First-principles data

cubic LuBe2 in Fd-3m was studied in DFT-r2SCAN, where its density equals 7.57 g/cm³, its energy above competing phases equals 142 meV/atom, its cohesive energy equals 3.97 eV/atom and its states at Fermi level equals 0.38 per eV per atom. trigonal FeCrSeO6 in P312 was studied in r²SCAN+U, where its density equals 5.29 g/cm³. Mn2Fe6O11 in P1 was studied in r²SCAN+rVV10, where its density equals 5.25 g/cm³, its energy above competing phases equals 102 meV/atom and its cohesive energy equals 5.27 eV/atom. Within DFT-r2SCAN, rhombohedral MgZr5 in R3m is found to have a density of 5.79 g/cm³, an energy above competing phases of 50 meV/atom, a cohesive energy of 4.98 eV/atom and a states at Fermi level of 0.97 per eV per atom.